{"compound": "pair of bare Mo(110) and, as its reference, amorphous HfO₂ with 6.7 OH/nm²", "system": "initial uptake of tetrakis(dimethylamido)hafnium after the inhibitor bis(dimethylamino)dimethylsilane (100 Pa; a layer with a one-molecule gap in each cell wherever it stays), partial pressure of the precursor: 10 Pa", "method": "transition-state theory on r2SCAN+rVV10 (no better than guessing on published processes)", "remark": "this method missed its lab check on sticking probabilities; first steps on ideal surfaces, not a film's selectivity; one patch of a glass that a learned potential made; this approach missed its lab check on selectivity; uptake on HfO2 may be too high; uptake on Mo(110) may be too high", "decadic logarithm of the uptake rate ratio r(Mo(110))/r(HfO₂) at 150 °C": 0.0, "decadic logarithm of the uptake rate ratio r(Mo(110))/r(HfO₂) at 250 °C": -0.9, "decadic logarithm of the uptake rate ratio r(Mo(110))/r(HfO₂) at 350 °C": -2.3}